First-principles data

[r²SCAN+rVV10] OH-terminated α-cristobalite SiO2(101) with 4.9 single Si-OH groups per nm², band of the Si-O stretch of O bonded to Si and Zr (mixed with the Zr-O stretch of O bonded to Si and Zr; one mode per cell) at the reacting site after the step O-SiMe3* + ZrCl4 → O-ZrCl3* + SiMe3Cl (earlier: SiMe3(NMe2) binds at O-H and loses NMe2 as HNMe2), in-plane cell area of 1.6 nm² (remark: the product may have lower forms): bond length averaged over the stretching bonds = 1.624 Å, Cartesian interatomic force constant along the bond = 22.5 eV/Å², assigned motion's contribution to the vibrational band = 49 %
[RPBE] diffusion of Ga along the Ru(0001)–TiN(111) coincidence boundary, TiN being Ti-terminated, 16:13 lattice match, 13.9° rotation, strains of 0.3% and 0.3% in TiN (remark: the same calculation in r2SCAN missed its lab check; an idealized interface): relative energy of substitutional Ga, referenced to the most stable Ga state there = 0.00 eV, energy of the Ga_Ru–v_Ru pair above the most favourable Ga configuration there = 1.36 eV
[PBEsol on HSE06 geometries] monoclinic zirconia [P21/c, No. 14], F-Ga pair (F_O–Ga_Zr), charge +1, spin 1/2, on the O site with 3 Zr at a mean 2.09 Å, about C1 symmetry, nucleus: O with 1 Ga at 1.90 Å and 2 Zr at 2.10 to 2.15 Å, 2.67 Å from the atom with the most spin (remark: a lower, rearranged state exists): Fermi contact hyperfine coupling a_iso of ¹⁷O = -5.54 MHz, uniaxial hyperfine constant b of the oxygen-17 nucleus (A∥ = a + 2b) = -13.8 MHz, ¹⁷O quadrupole coupling constant = -2.65 MHz, integrated spin magnetization in the atom's Voronoi volume = 0.087 electrons
[DFT (r2SCAN)] ordered Hf0.5Zr0.5O2 [Pc, No. 7], La-on-Zr substitution, net spin moment: 2 μB for charge +1, 1 μB for charge 0 (remark: the same atoms are lower as another defect; one charge would lose its carrier to a band; from an extrapolated curve; such values missed their lab check): relaxation energy in charge state +1, from the equilibrium geometry of charge state 0 = 0.69 eV, Huang–Rhys S of the final charge state +1 after a vertical transition at the geometry of charge state 0 = 21
[RPBE//rev-vdW-DF2] the reaction NH2* → NH* + H* on Al/Cu-terminated η2-CuAl(001) (axes b < c < a): transition-state energy relative to the adsorbed reactant = 1.61 eV
[DFT (r2SCAN)] cobalt monosilicide [P213, No. 198], P interstitial defect, P replaces Si, displaced Si sits on a Co site, displaced Co goes off-lattice (lowest-energy site), 6 Co/2 Si neighbours (remark: rough, from a coarse k-mesh): trace of the relaxation volume tensor = 19.8 Å³
[HSE06-D3(BJ) on r²SCAN+rVV10 geometries] one F atom on a suspended h-BN monolayer with a N-centred tetravacancy (the N and its three nearest neighbours removed) (remark: r2SCAN+rVV10 missed the one such barrier measured; bonds of the sheet break open; partly strain, at r2SCAN+rVV10's lattice constant): energy at the permeation saddle point (free-atom limit taken as zero) = -2.83 eV, permeation transition-state energy relative to ½ F2 = -2.07 eV, ΔE_TS (permeation, pristine-sheet adatom reference) = -1.75 eV
[LC-ωPBE-D3(BJ)/SMD//B3LYP-D4] aqueous oxidation of the Ge-H bond of Ge(GeH3)3-H (a cluster model of germanium) by peracetic acid with HF, extra explicit H2O: 3, etchant: 1 M and preassociated, oxidation: single-step (remark: this method missed its lab check; the change with temperature is unreliable; B3LYP-D4 and ωB97M-V disagree, so the saddle may be misplaced; ωB97M-V's barriers for Ge and SiGe are far above those from measured etch rates): log₁₀(k_TST/s⁻¹) per bond (80 °C, [preassociated etchant] = 1 M) = -8.0
[DFT (r2SCAN)] diamond cubic Si [Fd-3m], Au on Si's site next to interstitial Na, in its lowest form at each charge: defect relaxation volume in charge state -1 at E_F = E_VBM = 17.3 Å³, relaxation volume (charge state -1, electron reservoir at the CBM) = 20.1 Å³, (dE_f/dε_∥)_min over orientations, (001) biaxial strain, tension positive, q = -1, E_F = E_VBM = -133 meV/%, maximum dE_f/dε over defect orientations for biaxial tensile strain in the (001) plane, q = -1, E_F at the VBM = -130 meV/%, lowest slope of formation energy vs. tensile strain among defect orientations, uniaxial stress along [110], charge -1, Fermi level at the valence band maximum = -94 meV/%, upper limit over orientations of the formation energy vs. tensile strain slope, uniaxial stress along [110], charge -1, Fermi energy at the valence band edge = -31 meV/%
[LC-ωPBE-D3(BJ)/SMD//B3LYP-D4 with no outer waters] formation of [Ce(C5HF6O2)(H2O)6]²⁺ and 2 H2O from [Ce(H2O)8]³⁺ and C5HF6O2⁻ in aqueous solution, ligand, in any protonation state: hexafluoroacetylacetonate (remark: the same calculation in ωB97M-V/SMD missed its lab check; the method's mean absolute error on like measurements is 10.4 log units): binding constant expressed as log10 K at 25 °C = 6.4
[PBE0-D3(BJ) on r²SCAN+rVV10 geometries] amorphous GeSe2, reaction Ge-Se + H2 → Ge-H + H-Se of one molecule with one Ge-Se bond, at one 2.56 Å bond picked for a low transition state, with the attacked Ge bonded to 2 Se, and the leaving Se to 2 Ge at an angle of 111° to the bond (remark: a learned potential made the glass): computed electronic gap of the cell at k = 0 before the gas molecule enters = 2.59 eV, computed Γ-point band gap of the supercell in the pre-reaction complex = 2.58 eV, computed Γ-point band gap of the product supercell = 2.55 eV
[DFT (r2SCAN)] Hf0.75Zr0.25O2 (polar orthorhombic Pca2₁) doped with Ca on 6.25% of the cation sublattice and charge-balanced by vacancies on 3.12% of O sites, stress-free, one Hf23Zr7Ca2O62 SQS, homogeneous ferroelectric reversal, oxygen shifting across the cation planes via the Pbcm phase (remark: not checked against measurements): polarization switching barrier = 156.3 meV per formula unit, energy of the switched state relative to the initial state, with the dopant sites unchanged = -3.2 meV per formula unit, spontaneous polarization P_s (half the switched charge along c) = 65.2 μC/cm²
[r²SCAN+rVV10] a single Cr adatom on Os(0001) (remark: this method missed its lab check on metal adatoms; functionals disagree on its spin): adsorption energy relative to the free atom (negative = bound) = -3.461 eV
[r²SCAN+rVV10 on rev-vdW-DF2 geometries] bare Ag(111), ordered monolayer of the phosphonic acid C12H27O3P (R-PO(OH)2 → RPO3* + H2, R = dodecyl), 3.97 molecules per nm², 2 per cell (remark: this kind of calculation missed its lab check; such changes were mostly too negative): overlayer-induced change in work function ΔW = 0.74 eV
[hybrid DFT (HSE06)] α-alumina [R-3c, No. 167], C-vacancy pair (C_Al–V_Al), charge 0, spin 1, about C1 symmetry, nucleus: O with 3 Al at 1.87 to 1.94 Å, 9.36 Å from the atom with the most spin (remark: the ground state is unsure): Fermi contact hyperfine coupling a_iso of ¹⁷O = -25.6 MHz, uniaxial hyperfine constant b of the oxygen-17 nucleus (A∥ = a + 2b) = -60.9 MHz, ¹⁷O quadrupole coupling constant = -13.1 MHz, quadrupole asymmetry parameter = 0.19, integrated spin magnetization in the atom's Voronoi volume = 0.784 electrons, s-projected spin magnetization within the atom's PAW sphere = 0.012 electrons
[binary-encounter-Bethe (BEB) theory on G0W0 levels//ωB97X-D3(BJ)] gaseous IrCl2(NH2), name: amidodichloroiridium (remark: not checked against measurements): rate coefficient for ionization by electron impact (Maxwell–Boltzmann distribution, k_BT_e = 2 eV) = 7.3e-16 m³/s, rate coefficient for ionization by electron impact (Maxwell–Boltzmann distribution, k_BT_e = 3 eV) = 5e-15 m³/s, rate coefficient for ionization by electron impact (Maxwell–Boltzmann distribution, k_BT_e = 5 eV) = 2.8e-14 m³/s, rate coefficient for ionization by electron impact (Maxwell–Boltzmann distribution, k_BT_e = 10 eV) = 1.3e-13 m³/s
[rev-vdW-DF2//r²SCAN+rVV10] solid GaF3 [R-3c], etch reaction GaF3(s) + PEt3(g) → GaF3(PEt3)(g) (remark: only r2SCAN+rVV10 has a lab check's verdict): overall energy of reaction per atom etched = 0.44 eV
[HSE06 on r²SCAN geometries] amorphous mixed oxide of indium, gallium and zinc in the atomic proportions 5:1:6, O atom (bonded to 3 In; 2.91 Å from the defect) at an O vacancy (charge +2; the missing O was bonded to 2 In and 2 Zn; nearest metals Zn at 2.1 Å, In at 2.2 Å, In at 2.6 Å, Zn at 2.8 Å and Zn at 3.1 Å) (remark: such values missed their lab check; a learned potential made the glass): oxygen-17 quadrupolar coupling C_Q = 5.74 MHz
[RPBE//rev-vdW-DF2] bond scission in SiBr4* yielding SiBr3* + Br* on Si-terminated Mo3Si(110) after adsorption of an additional 11.8 Si atoms nm⁻², in-plane cell area 1.35 nm² (remark: the surface itself rearranges; the saddle is mainly another motion than the bond's breaking): E_a,rev (from separately adsorbed products) = 1.42 eV
[r²SCAN molecular dynamics] initially bare W(110), then modified (added O: 4.7 per nm²), recoil ejection of W from the surface, kick along the outward normal to the W atom, which has 10 W-W and 2 W-O bonds to the surface and lies 1.15 Å below the highest atom, 0.85 nm² cell at 0 K, one trajectory after a recoil of 12.58 eV: tungsten height increase Δh at 152.23 fs = 3.52 Å, tungsten height increase Δh at 206.23 fs = 4.02 Å, tungsten height increase Δh at 272.23 fs = 4.51 Å
[DD-RSH-CAM] alpha-AlF3 [R-3c], Mn on Al's site (remark: this charge state isn't settled): distance between Mn and its nearest neighbor F in the 0 charge state = 1.83 Å, Mn displacement from the ideal lattice site, charge state 0 = 0.00 Å, distance between Mn and its nearest neighbor F in the -1 charge state = 2.01 Å, Mn displacement from the ideal lattice site, charge state -1 = 0.00 Å
[rev-vdW-DF2] RhF6 on the Al/Rh-terminated (110) surface of RhAl at an initial F coverage of 9.9 atoms nm⁻², in-plane cell area 1.01 nm² (remark: the surface itself rearranges; the layer rearranges into a lower form than its reference; an adsorbed state may be short-lived; it may split as it lands; the layer has a lower arrangement that the search missed; the search may have missed a lower arrangement of the layer; may include a further rebuilding of the surface): nearest surface Al distance from adsorbate Rh = 2.91 Å, nearest surface Al distance from adsorbate F = 1.79 Å, nearest surface Rh distance from adsorbate F = 2.39 Å, longest Rh–F bond in the adsorbed species = 2.13 Å
[r²SCAN on r²SCAN+rVV10 geometries] pristine Cu2O(111), Si atom (in Cl4Si2; bonded to 2 Cl and Si, and to O of the surface; one of 2 alike) of reacted Si2Cl6 (split into Cl4Si2 (on Cu and O) and 2 × Cl (on Cu)), at a coverage of 0.81/nm² (remark: another termination may be more stable; the surface is metastable, as it has a lower form; other products may be lower): net Bader charge of the silicon atom in the ground state = 2.13 e
[DFT (r2SCAN)] amorphous In-Ga-Zn oxide (In:Ga:Zn = 4:1:1), O atom (bonded to 4 In; 3.13 Å from the defect) at an O vacancy holding one H (charge +1; as H on metal; the missing O was bonded to 4 In; nearest metals In at 2.1 Å, In at 2.2 Å, In at 2.3 Å, In at 2.8 Å and In at 3.8 Å) (remark: such values missed their lab check; a learned potential made the glass; the sign means little, as η is near 1): oxygen-17 quadrupolar coupling C_Q = 2.64 MHz, η (EFG) = 0.97
[ωB97M-V//ωB97X-D3(BJ)] gas-phase dissociation CoCp(PF3)⁻ → CoCp⁻ + PF3 (remark: not checked against measurements; a structure keeps a stray imaginary mode): ΔE_diss(0 K) = 2.14 eV
[HSE06 on r²SCAN geometries] amorphous In-Zn oxide (In:Zn = 1:2), In atom (bonded to 5 O; to 6 O without the defect; 2.61 Å from the defect) at an O vacancy (charge 0; the missing O was bonded to 2 In and 2 Zn; nearest metals Zn at 2.1 Å, Zn at 2.2 Å, In at 2.3 Å, In at 2.6 Å and Zn at 3.3 Å) (remark: such values missed their lab check, which had only other elements; a learned potential made the glass): C_Q (e²qQ/h) of ¹¹⁵In = 232 MHz
[RPBE] one adsorbed Ir atom on an Re(0001) substrate (remark: the same calculation in r2SCAN+rVV10 missed its lab check on barriers): adatom migration barrier for hopping in the most favorable direction = 0.682 eV
[ωB97X-D3(BJ)] gas-phase TS for protolytic formation of Ti(CH3CH2O)F3 from TiF4 and CH3CH2OH with release of HF, on the S = 0 spin surface: Ti-F distance (breaking bond) = 2.12 Å, breaking-bond Ti-F MBO = 0.43, H-O distance (breaking bond) = 1.24 Å, breaking-bond H-O MBO = 0.40, interatomic distance R(Ti-O) of the incipient bond = 1.92 Å, Ti–O Mayer bond order (forming bond) = 0.71
[LDA on r²SCAN+rVV10 geometries] short-circuited RuO2(100)/Hf0.5Zr0.5O2(001)/RuO2(100) capacitor with a polar Pca2_1 film and O-terminated electrodes, 8 cation planes thick, ordered alloy, rutile RuO2 strained to fit the film, abrupt single-domain model, polarization counted from cubic fluorite, with 1 O removed for each outermost cation at its top interface, at the bottom electrode (remark: the same calculation in r2SCAN+rVV10 missed its lab check; an electrode reconstructed; sensitive to spin; includes any change in the interface's bonding): change in electron Schottky barrier height on polarization reversal (P away from minus toward the electrode) = 1.57 eV
[HSE06 (partly with r²SCAN force constants) + T-matrix and Boltzmann transport] cubic indium oxide, B-on-In substitution, C2-symmetric In site, q = +3, 1 unpaired electron(s), off-centre B, no free-carrier scattering, 1×10²⁰ cm⁻³ (remark: the same calculation in r2SCAN missed its lab check on dopants that give free carriers; leaves out scattering by the defect's spin or reorientation): mean phonon-defect scattering rate τ⁻¹ at 0.5 THz from the mass perturbation V_M alone = 0.012 ns⁻¹, mean phonon-defect scattering rate τ⁻¹ at 1 THz from the mass perturbation V_M alone = 0.17 ns⁻¹, mean phonon-defect scattering rate τ⁻¹ at 1.5 THz from the mass perturbation V_M alone = 0.80 ns⁻¹, mean phonon-defect scattering rate τ⁻¹ at 2 THz from the mass perturbation V_M alone = 2.3 ns⁻¹, mean phonon-defect scattering rate τ⁻¹ at 3 THz from the mass perturbation V_M alone = 11 ns⁻¹, mean phonon-defect scattering rate τ⁻¹ at 4 THz from the mass perturbation V_M alone = 35 ns⁻¹
[rev-vdW-DF2] decomposition of surface-bound Ni(C2H4)Cl to surface-bound NiCl and C2H4 on aluminum-terminated NiAl(100): Ni-C separation at the saddle point for the dissociating bond = 3.69 Å, magnitude of the TS imaginary frequency with the slab atoms held fixed = 70 cm-1, net Bader charge of the adsorbate at the transition state = -3.46 e, zero-point vibrational energy correction to the forward reaction barrier = -0.03 eV
[G0W0@ωB97X-D3(BJ)//ωB97X-D3(BJ)] gaseous Al(NH2)2, name: diamidoaluminium (remark: not checked against measurements): binding energy of the occupied level numbered 1 from the HOMO, degenerate sets counted once = 8.0 eV, binding energy of the occupied level numbered 2 from the HOMO, degenerate sets counted once = 9.5 eV, binding energy of the occupied level numbered 3 from the HOMO, degenerate sets counted once = 10.3 eV, binding energy of the occupied level numbered 4 from the HOMO, degenerate sets counted once = 13.4 eV, binding energy of the occupied level numbered 5 from the HOMO, degenerate sets counted once = 15.0 eV, binding energy of the occupied level numbered 6 from the HOMO, degenerate sets counted once = 15.3 eV